First-principles data

Formula  Symmetry  System  Theory  Remark  Result  measured
NbRh₄Al₅  P4/mmm  -  SCAN  -  atomic volume 14 Å^3/atom  -
NiAlP  F4̄3m  -  DFT-HSE06  -  atomic volume 13 Å^3/atom  -
ordered Cs₀.₅K₀.₂₅Rb₀.₂₅AuSe  Imm2  -  mBEEF  -  ΔH_f -0.9 eV atom⁻¹  -
gray antimony (Sb)  -  shear strain of +1.12% between the [11̄00] and [0001] directions  LDA (VWN)  -  near-Fermi-level density of states (DOS, window half-width ≈ 0.2 eV) 0.071 states/eV per atom  -
BaSrRhNiO₆  F4̄3m  -  PET-OMat-S (machine-learned potential)  -  frequency of the lowest Γ-point optical mode (negative values denote imaginary frequencies) -88.74 1/cm  -
ordered Fe₃Al₀.₅Ga₀.₅Si₂  I4/mmm  uniaxial [001] strain of -1.5%  DFT-r2SCAN  without LO-TO splitting  top zone-centre optical mode 468 1/cm  -
TaAlW₂  Fm3̄m  -  DFT-r2SCAN  -  ΔH_f 0.1 eV atom⁻¹  -
ordered GeSe₀.₅Te₀.₅  R3m  (0001) in-plane biaxial strain of +1%  DFT (LDA)  -  theoretical energy gap 0.4 eV  -
Cu₃AlS₄  I4̄2m  -  PET-MAD-S 1.6 (machine-learned potential)  without LO-TO splitting  top zone-centre optical mode 428 1/cm  -
defect chalcopyrite CdGa₂Se₄  -  -  r2SCANh  -  theoretical smallest direct gap 2.498 eV  smallest direct gap 2.41 eV (direct, optical absorption)
MgZnHgO₃  P2/m  uniaxial [001] strain of -1%  DFT-PBEsol  doubtful  low-frequency dielectric constant 15  -
SrCoS₂O₈  C2/m  at the lattice parameters of BaCoS₂O₈  DFT-PBEsol  -  frequency of the lowest Γ-point optical mode (negative values denote imaginary frequencies) -42.39 1/cm  -
HgSn  Pm-3m  -  GW (G0W0 from PBEsol)  -  near-Fermi-level density of states (DOS, window half-width ≈ 0.2 eV) 0.424 states/eV per atom; ⟨v_F⟩ 13.07 10⁵ m/s  -
ordered Si₀.₁₂₅Ge₀.₈₇₅  P4̄m2  uniaxial [110] strain of -1%  DFT-HSE06  -  theoretical energy gap 0.8 eV  -
Hf₆Nb₂WIn₃  Cmmm  -  DFT-r2SCAN  -  near-Fermi-level density of states (DOS, window half-width ≈ 0.4 eV) 0.743 states/eV per atom; Hill-averaged shear modulus G_H 59.42 GPa; E_VRH 153.6 GPa; Poisson's ratio (Voigt–Reuss–Hill average) 0.292; polycrystalline longitudinal sound velocity 4.105 km s⁻¹; shear sound speed (polycrystalline) 2.225 km s⁻¹  -
RbBaSrO₆I  R3  at the lattice parameters of CsBaSrO₆I  DFT-PBEsol  -  theoretical smallest direct gap 2.296 eV  -